Computed values

Calculations on type-I clathrate Ba<sub>4</sub>Si<sub>23</sub> with r2SCAN meta-GGA yield a net magnetic moment of 0.00 μB/atom.